r2SCAN+rVV10 predicts that Ru2VO7 (P2/c, monoclinic) has a maximum on-site magnetic moment of 1.00 μB.
r²SCAN predicts that Ba2WS5 (P21/c) has a cell volume per atom of 32 A^3/atom.